Q: What does PET-OMat-S (machine-learned potential) give for Li4ReWS6 (R-3) (superlattice with a 1 + 1 repeat)?
A: The bulk modulus is 84 GPa.

Q: What does r²SCAN give for Pd2AlCu (P4/mmm) (1 + 1 superlattice)?
A: The volume is 13.6 Å³ per atom.

Task: estimate the LDA result for Ca3Zn (P4/mmm) (remark: doubtful: it includes the strain energy of another functional's geometry).
Answer: formation energy -0.01 eV per atom

Q: What does PBEsol+DMFT give for Ni2TeSe3S3 (P-31m) (superlattice with a 2 + 2 repeat)?
A: The largest lasting moment of a d shell in the paramagnet is 0.226 μB, the largest instantaneous moment of a d shell is 1.093 μB and the mass enhancement of the quasiparticles is 1.272.

Q: What does TASK give for Nd2InAl (P4/mmm)?
A: The density of states within about 0.4 eV of the Fermi level is 1.290 states/eV per atom, the spin polarisation near the Fermi level is 58.62 % and the largest spin moment on one atom is 3.322 μB.

Q: What does MVS give for a 2D form of GaSe (untwisted bilayer, Se over a subsurface Se site of the other layer)?
A: The ionization energy is 6.02 eV.

Q: What does v2-sregTM give for NiPtAuZn (P4/mmm) (superlattice with a 1 + 1 repeat)?
A: The density of states within about 0.4 eV of the Fermi level is 0.756 states/eV per atom, the spin polarisation near the Fermi level is -36.49 % and the largest spin moment on one atom is 0.490 μB.

Task: estimate the PET-OMat-S (machine-learned potential) result for Ga2SSe2 (I41md).
Answer: volume 28.8 Å³ per atom